DFT results

Task: estimate the HSE06 result for KInPuCl5 (space group P-1).
Answer: theoretical energy band gap 3.28 eV

Task: estimate the HSE06 result for Ag2GeSbSe4 (space group Pmn2_1, no. 31).
Answer: theoretical energy band gap 0.00 eV

Task: estimate the r2SCAN+rVV10 result for Ni2IrTe6 (space group C2/m, no. 12).
Answer: theoretical energy band gap 0.00 eV

Q: What does HSE06 give for Ho3CuSiS7 (space group P6_3, no. 173) (remark: 4f levels left out)?
A: The theoretical energy band gap is 2.77 eV.

Q: What does r2SCAN give for Au2GaGe (space group R3m)?
A: The theoretical energy band gap is 0.00 eV.

Task: estimate the r2SCAN result for Zr2Ni2Ag (space group P4/mbm).
Answer: theoretical energy band gap 0.00 eV

Q: What does r2SCAN give for SrSnGe (space group P3m1, no. 156)?
A: The theoretical energy band gap is 0.00 eV.

Q: What does r2SCAN give for elpasolite Cs2NaGdF6?
A: The theoretical energy band gap is 6.27 eV.